Computed values

RbMgBr3 (space group P63/mmc)
functional: HSE06 hybrid DFT
calculated bandgap energy: 5.23 eV

In3Nb2MoS6 (space group P-62m), wavelength: 633, thickness: 10
functional: r2SCAN, from the optical spectrum
free-carrier plasma energy: 3.60 eV